Task: estimate the r²SCAN on PBEsol geometries result for randomly located carbon interstitial defects (C_i) in hexagonal Co (P63/mmc, #194) (12.0 defects per 100 lattice sites, initialized ferromagnetically) (remark: this functional tends to overestimate metals' moments).
Answer: density of states at the Fermi level 0.76 states/(eV atom)